DFT results

1. Be2GaRu (Fm-3m): r²SCAN ρ 7.23 g/cc, energy relative to competing phases 296 meV per atom, atomisation energy per atom 4.29 eV/atom, D(EF) 0.36 per eV per atom